Simulation summary

Formula & Symmetry & Method & Volume per atom [Å³ per atom] \\
\hline
K5AgO2Te & P4/mmm, #123 & DFT (PBEsol) & 29 \\